Calculated properties

We ran LDA on r2SCAN+rVV10 geometries on a slab model of the orthorhombic Pca21 HfO2 (101) surface (free-standing, 8 cation layers) (polar axis c, with 1 × (Cl⁻ added on the positive face and H⁺ added on the negative face) per 36 Å² cell) (remark: not checked against measurements; sensitive to the arrangement of H) and found that its vacuum level difference between the polar faces (positive minus negative) is 1.24 eV.
When a slab model of the orthorhombic Pca21 ZrO2 (111) surface (free-standing, 5 cation layers) (polar axis c, 1×2 cell, with 1 × (OH⁻ added on the positive face and H⁺ added on the negative face) per 92 Å² cell) is calculated with PBEsol on r2SCAN+rVV10 geometries (remark: not checked against measurements; sensitive to the arrangement of H), the vacuum level difference between the polar faces (positive minus negative) is -0.67 eV.
When a free-standing (111) film of 5 cation layers cut from polar orthorhombic (Pca21) Hf0.5Zr0.5O2 (polar axis c, Hf and Zr in alternate planes, with 2 × (F⁻ added on the positive face and O replaced by F on the negative face) per 45 Å² cell) is calculated with r2SCAN+rVV10 (remark: not checked against measurements; it may have no barrier to the lower form; only metastable), the vacuum level difference between the polar faces (positive minus negative) is 0.12 eV and the ionization potential change ΔI compared with the bare slab (bulk valence band top to vacuum level, both faces averaged) is -0.66 eV.